Calculated properties

orthorhombic (Pca2_1) Hf0.5Zr0.5O2(001) ferroelectric capacitor with Mo(110) electrodes at zero bias, 8 cation planes thick, ordered alloy, bcc Mo strained to fit the film, abrupt single-domain model, polarization counted from cubic fluorite, with Hf in place of all the outermost cations at its top interface, polarized toward the top interface, planes counted from the interface that the polarization points away from; r2SCAN+rVV10 (remark: not checked against measurements); mean cation Bader charge in cation plane 7 2.67 e; mean cation Bader charge in cation plane 8 2.27 e